{"compound": "Mo4O11", "space_group": "R-3m", "method": "r2SCAN+rVV10", "ρ_calc [g/cm³]": 4.20, "ΔE vs. competing phases [meV atom⁻¹]": 42, "cohesive energy per atom [eV/atom]": 5.77, "D(EF) [per eV per atom]": 0.23}
{"compound": "cubic Zn₃Si₇P₆", "space_group": "No. 217", "method": "r2SCAN meta-GGA", "ρ_calc [g/cm³]": 3.11, "ΔE vs. competing phases [meV atom⁻¹]": 15, "cohesive energy per atom [eV/atom]": 3.88}
{"compound": "monoclinic Tl₂Ge₅S₆", "space_group": "No. 14", "method": "vdW-DF3-opt2", "ρ_calc [g/cm³]": 5.33, "ΔE vs. competing phases [meV atom⁻¹]": 44}
{"compound": "monoclinic Ag₈AuSc₇(SeO₄)₁₆", "space_group": "No. 12", "method": "r2SCAN meta-GGA", "ρ_calc [g/cm³]": 4.31, "ΔE vs. competing phases [meV atom⁻¹]": 25, "cohesive energy per atom [eV/atom]": 4.06}
{"compound": "monoclinic Mn₂Fe₃Sb₄", "space_group": "No. 12", "method": "r2SCAN meta-GGA", "ρ_calc [g/cm³]": 7.36, "ΔE vs. competing phases [meV atom⁻¹]": 82, "cohesive energy per atom [eV/atom]": 3.43, "D(EF) [per eV per atom]": 0.58}
{"compound": "hexagonal BaTi₃Bi₅", "space_group": "No. 191", "method": "r2SCAN+rVV10", "ρ_calc [g/cm³]": 8.59, "ΔE vs. competing phases [meV atom⁻¹]": 16, "cohesive energy per atom [eV/atom]": 3.77, "D(EF) [per eV per atom]": 0.45}
{"compound": "orthorhombic WFeAl₂Si₂", "space_group": "No. 22", "method": "r2SCAN meta-GGA", "ρ_calc [g/cm³]": 7.36, "cohesive energy per atom [eV/atom]": 5.02}
{"compound": "NiPdTe3", "space_group": "P63mc", "method": "r2SCAN+rVV10", "ρ_calc [g/cm³]": 8.26, "ΔE vs. competing phases [meV atom⁻¹]": 35, "cohesive energy per atom [eV/atom]": 3.64, "D(EF) [per eV per atom]": 0.62}
{"compound": "tetragonal YSi₂", "method": "r2SCAN meta-GGA", "ρ_calc [g/cm³]": 4.18, "ΔE vs. competing phases [meV atom⁻¹]": 78, "cohesive energy per atom [eV/atom]": 5.05, "D(EF) [per eV per atom]": 0.42, "observed": "density = 4.39 g/cm³ (tetragonal, theoretical density)"}
{"compound": "Ta2MoBAs", "space_group": "Cmcm", "method": "r2SCAN+rVV10", "ρ_calc [g/cm³]": 12.36, "ΔE vs. competing phases [meV atom⁻¹]": 227, "cohesive energy per atom [eV/atom]": 6.79, "D(EF) [per eV per atom]": 0.56}
{"compound": "triclinic Ba₇Bi₂V₆O₂₅", "space_group": "No. 1", "method": "r2SCAN meta-GGA", "ρ_calc [g/cm³]": 5.63, "ΔE vs. competing phases [meV atom⁻¹]": 52, "cohesive energy per atom [eV/atom]": 5.76}
{"compound": "NbCoP", "space_group": "Pnma", "method": "r2SCAN meta-GGA", "ρ_calc [g/cm³]": 7.99, "ΔE vs. competing phases [meV atom⁻¹]": -61, "cohesive energy per atom [eV/atom]": 5.73, "D(EF) [per eV per atom]": 0.44}
{"compound": "monoclinic Ba₁₅BiCu₈W₈O₄₈", "space_group": "No. 6", "method": "r2SCAN+U", "ρ_calc [g/cm³]": 7.67, "ΔE vs. competing phases [meV atom⁻¹]": 23, "D(EF) [per eV per atom]": 0.09}
{"compound": "PrRuSi", "space_group": "P4/nmm", "method": "DFT (PBEsol)", "ρ_calc [g/cm³]": 7.35, "D(EF) [per eV per atom]": 0.68}
{"compound": "tetragonal ScZr₂Pt₂", "space_group": "No. 139", "method": "r2SCAN meta-GGA", "ρ_calc [g/cm³]": 10.78, "ΔE vs. competing phases [meV atom⁻¹]": 86, "cohesive energy per atom [eV/atom]": 6.34, "D(EF) [per eV per atom]": 0.53}
{"compound": "rhombohedral LuTa₃Re₃Os", "space_group": "No. 166", "method": "r2SCAN meta-GGA", "ρ_calc [g/cm³]": 18.38, "ΔE vs. competing phases [meV atom⁻¹]": 141, "cohesive energy per atom [eV/atom]": 7.70, "D(EF) [per eV per atom]": 0.57}
{"compound": "rhombohedral (C₂H₆)(S₁₂)", "space_group": "No. 166", "method": "r2SCAN+rVV10", "ρ_calc [g/cm³]": 1.80, "ΔE vs. competing phases [meV atom⁻¹]": 18, "cohesive energy per atom [eV/atom]": 3.40}
{"compound": "tetragonal V₃WRe₅Al", "space_group": "No. 139", "method": "r2SCAN meta-GGA", "ρ_calc [g/cm³]": 15.17, "ΔE vs. competing phases [meV atom⁻¹]": 9, "cohesive energy per atom [eV/atom]": 6.68, "D(EF) [per eV per atom]": 0.40}
{"compound": "CoIr2Zn", "space_group": "P-6m2", "method": "r2SCAN meta-GGA", "ρ_calc [g/cm³]": 15.83, "ΔE vs. competing phases [meV atom⁻¹]": 13, "cohesive energy per atom [eV/atom]": 5.22, "D(EF) [per eV per atom]": 0.40}
{"compound": "tetragonal ordered Mg₀.₇₅Zn₀.₂₅Te", "space_group": "No. 121", "method": "r2SCAN meta-GGA", "ρ_calc [g/cm³]": 4.15, "ΔE vs. competing phases [meV atom⁻¹]": 12, "cohesive energy per atom [eV/atom]": 2.89}
{"compound": "orthorhombic HfSn₃O₈", "space_group": "No. 65", "method": "r2SCAN meta-GGA", "ρ_calc [g/cm³]": 7.49, "ΔE vs. competing phases [meV atom⁻¹]": 27, "cohesive energy per atom [eV/atom]": 5.54}
{"compound": "monoclinic ordered Sn₀.₁Si₀.₉", "space_group": "No. 9", "method": "r2SCAN meta-GGA", "ρ_calc [g/cm³]": 2.89, "ΔE vs. competing phases [meV atom⁻¹]": 49, "cohesive energy per atom [eV/atom]": 4.48}
{"compound": "monoclinic Mg₅Hf₁₃N₁₆", "space_group": "No. 10", "method": "r2SCAN meta-GGA", "ρ_calc [g/cm³]": 10.78, "ΔE vs. competing phases [meV atom⁻¹]": 47, "cohesive energy per atom [eV/atom]": 6.63, "D(EF) [per eV per atom]": 0.15}
{"compound": "monoclinic EuP₅O₁₄", "space_group": "No. 14", "method": "r2SCAN meta-GGA", "ρ_calc [g/cm³]": 3.46, "ΔE vs. competing phases [meV atom⁻¹]": -27, "cohesive energy per atom [eV/atom]": 5.39}
{"compound": "trigonal CsAlWSi₂N₅", "space_group": "No. 156", "method": "r2SCAN+rVV10", "ρ_calc [g/cm³]": 3.76, "ΔE vs. competing phases [meV atom⁻¹]": 62, "cohesive energy per atom [eV/atom]": 5.75, "D(EF) [per eV per atom]": 0.18}
{"compound": "tetragonal Sc₃Se₄", "space_group": "No. 139", "method": "r2SCAN meta-GGA", "ρ_calc [g/cm³]": 4.74, "ΔE vs. competing phases [meV atom⁻¹]": 55, "cohesive energy per atom [eV/atom]": 5.08, "D(EF) [per eV per atom]": 0.30}
{"compound": "tetragonal Pb₃HfO₈", "space_group": "No. 113", "method": "r2SCAN meta-GGA", "ρ_calc [g/cm³]": 9.39, "cohesive energy per atom [eV/atom]": 4.77}
{"compound": "cubic MoIn₂₆P₂₇", "space_group": "No. 216", "method": "r2SCAN+rVV10", "ρ_calc [g/cm³]": 4.76, "ΔE vs. competing phases [meV atom⁻¹]": 53, "cohesive energy per atom [eV/atom]": 3.47}
{"compound": "rhombohedral Sc₃N₂H₃", "space_group": "No. 166", "method": "r2SCAN meta-GGA", "ρ_calc [g/cm³]": 3.88, "ΔE vs. competing phases [meV atom⁻¹]": 25, "cohesive energy per atom [eV/atom]": 4.95, "D(EF) [per eV per atom]": 0.05}
{"compound": "monoclinic KNaSr₄Si₄P₂N₁₂", "space_group": "No. 4", "method": "DFT (PBEsol)", "ρ_calc [g/cm³]": 3.85, "ΔE vs. competing phases [meV atom⁻¹]": 40}
{"compound": "monoclinic Zr₂O₃(TeO₃)", "space_group": "No. 4", "method": "r2SCAN meta-GGA", "ρ_calc [g/cm³]": 5.74, "ΔE vs. competing phases [meV atom⁻¹]": 90, "cohesive energy per atom [eV/atom]": 6.18}
{"compound": "KReO3", "space_group": "Cmmm", "method": "r2SCAN meta-GGA", "ρ_calc [g/cm³]": 7.14, "ΔE vs. competing phases [meV atom⁻¹]": 54, "cohesive energy per atom [eV/atom]": 5.25, "D(EF) [per eV per atom]": 0.19}